Computed values

r²SCAN+U run on Ba3CoO9Ru2 [#63] finished: slope of Eg versus pressure = -17.1 meV/GPa, calculated band gap volume deformation potential = 2.03 eV, calculated slope of the minimum direct gap vs. ln(V/V0) = 1.94 eV, logarithmic volume derivative of the magnetic moment = 0.23, B = 119 GPa